Computed values

uncovered, distorted (100) face of TaN in its cubic phase, surface Ta atom (bonded to 5 N, and to O of the adsorbate; 0.6 Å below the adsorbate-free surface's top heavy atom) beside intact adsorbed EtOH, coverage 0.65 per nm² | r²SCAN ΔSCF on r²SCAN+rVV10 geometries (remark: its lab check passed, but had no case like this; the thin slab distorts; the surface is metastable, as it has a lower form; the slab is probably too thin, so it may be 0.4 eV off; its calibration, in a metal, may not carry over) | Ta 4f7/2 core-level binding energy relative to EF (calibrated against one experimental peak) 23.95 eV